trigonal Cd₆S₃SeTe₂ in P3m1, no. 156, Se_Te[0] defect (site 1 of 2), vs. pure elements, 36 atoms/cell by SevenNet-0 (machine-learned potential) -> E_form -0.40 eV
tungsten disulphide, freestanding sheet by DFT (PBE) -> ionisation energy 5.72 eV
AlBN2 in Pmc21, (010) surface, 10.0 Å film by PET-OMAD-S+D3(BJ) (machine-learned potential) -> specific surface energy 3.25 J m⁻²
rhombohedral PtKCsCl₃Br₃ in R3m, no. 160, (112̄0) surface, 7.5 Å thick by DFT (PBE) -> electron affinity (EA) 4.70 eV
GaInSe₂, freestanding sheet, at an in-plane biaxial strain of +2% by DFT (PBEsol) (remark: doubtful) -> electron affinity (EA) 4.64 eV
hexagonal MoNb₂CN₂ in P6̄m2, no. 187, (112̄0) surface, 7.4 Å thick by DFT (r2SCAN) -> calculated bandgap energy 0.00 eV
elemental silver by DFT (PBEsol) -> N(E) within ~0.4 eV of EF 0.277 states/eV per atom, orientationally averaged unscreened plasma frequency 9.227 eV, orientationally averaged ρλ figure of merit 8.316 10⁻¹⁶ Ω m² [measured: plasma energy 9.2 eV (Drude fit with constant interband permittivity)]
monoclinic GaAl₃In₂Sc₄N₁₀ in Cm, no. 8 by DFT (PBEsol) -> hole effective mass mh* harmonically averaged over directions 0.633 m0, mixing enthalpy with respect to R3̄m Sc₂InAl₂N₅ and R3̄m Sc₂InGa₂N₅ 2.180 meV per atom
monoclinic GaAl₂Au₃Te₆ in Cm, no. 8 by DFT (PBEsol) -> V/N 30.2 A^3/atom
trigonal SnGe₂ in P3̄m1, no. 164 by DFT (PBE) -> unit-cell parameter a 4.289 Å, unit-cell edge length c 10.52 Å, density 5.232 g/cc, nearest-neighbor distance averaged over all atoms 2.550 Å, minimum interatomic distance excluding H atoms 2.499 Å
CaCl2 in Fm-3m, (111) surface, 3.8 Å film by DFT (PBEsol) -> electron affinity (EA) 2.33 eV
monoclinic Al₆MoTi in C2/m, no. 12, V_Al[0] defect (next to 8 Al, 3 Mo and 1 Ti), 24 atoms/cell by DFT (r2SCAN) -> N(E) within ~0.4 eV of EF 0.380 states/eV per atom
trigonal AlTaTiC in P3̄m1, no. 164, (112̄0) surface, 4.6 Å thick by DFT (PBE) -> N(E) within ~0.2 eV of EF 0.667 states/eV per atom
delafossite AgAlO2 in R-3m, Cu substituting for Ag, 1 in 7 by DFT (PBE) -> unit-cell parameter a 2.917 Å, unit-cell edge length c 18.35 Å, mean dopant–neighbour distance over the 2 closest atoms 1.966 Å, ΔV/V (per-atom volumes) -1.439 %
TiZrHf₂S₈, V_S[0] defect (next to 2 Hf and 1 Ti) in a sheet, 36 atoms/cell by DFT (PBEsol) -> work function 5.24 eV
Fe2Co6PdPtNi6 in I4mm by MACE-MPA-0 (machine-learned potential) -> V/N 11.8 A^3/atom
SnGe3Se2Te2 in Cm, (010) surface, 8.2 Å film by DFT (PBEsol) -> nearest-neighbor distance averaged over all atoms 2.652 Å, slab thickness between the outermost nuclei 6.450 Å, minimum distance between any two atoms 2.559 Å
GaAlAsSb in P3m1, (11-20) surface, 8.4 Å film by DFT (r2SCAN) -> calculated bandgap energy 1.42 eV
trigonal Si₃CGe₂ in P3m1, no. 156, C_Si[0] defect (next to 4 Ge), vs. pure elements, 24 atoms/cell by RPBE (remark: doubtful: it includes the strain energy of another functional's geometry) -> E_form 0.50 eV
ScAg2 in I4/mmm, (001) surface, 13.5 Å film by PET-OMat-S (machine-learned potential) -> specific surface energy 1.20 J m⁻²
β-brass (ZnCu), (110) surface, 10.5 Å thick by DFT (PBEsol) (remark: doubtful: it includes the strain energy of another functional's geometry) -> specific surface energy 1.41 J m⁻²
monoclinic Al₂GaPAs₂ in Cm, no. 8, Se_P defect, 1 out of 6 by r2SCAN+D3(BJ)-ATM (remark: doubtful) -> ΔE_sub 0.81 eV
hexagonal cupric sulfide, V_S[0] defect (5-fold site), 36 atoms/cell by DFT-LDA -> N(E) within ~0.4 eV of EF 0.366 states/eV per atom
orthorhombic AlGa₃Ni₂La₂ in Cmmm, no. 65, (100) surface, 10.6 Å thick by DFT (r2SCAN) -> N(E) within ~0.2 eV of EF 0.877 states/eV per atom